First-principles data

DFT-HSE06 predicts that a 2D sheet of tungsten disulphide (+0.5% biaxial strain in its plane) has an electron affinity of 4.11 eV.